P63mc phase of ZnO incorporating 1.2×10²¹ Ge atoms per cm³ in place of 2.78% of its Zn atoms, periodic array of neutral dopants, at the undoped r2SCAN lattice, site symmetry 3m by r2SCAN (remark: the same calculation in HSE06 missed its lab check; another form is close in energy, and other methods may prefer it) → change from spin-orbit coupling in the optical effective mass (undoped host with as many electrons in rigid bands) 0.0 %
germanium-doped AlSb (F-43m) with a dopant concentration of 5.4×10²⁰ atoms/cm³ (3.12% of the antimony replaced), periodic array of neutral dopants, at the undoped r2SCAN+rVV10 lattice by r2SCAN (remark: the same calculation in HSE06 missed its lab check) → change from spin-orbit coupling in the optical effective mass (undoped host with as many holes in rigid bands) 23 %